{"formula": "amorphous InGaO_x (In/Ga = 1/2)", "case": "O atom (bonded to 1 In and 2 Ga; 3.24 Å from the defect) at an O vacancy (charge 0; the missing O was bonded to 1 In and 2 Ga; nearest metals In at 1.7 Å, Ga at 1.8 Å, Ga at 2.8 Å, Ga at 3.1 Å and In at 3.3 Å)", "xc": "r2SCAN", "remark": "such values missed their lab check; a learned potential made the glass; includes a lasting rearrangement of the glass", "nuclear quadrupole coupling constant C_Q of ¹⁷O [MHz]": 5.14, "EFG asymmetry parameter η": 0.36}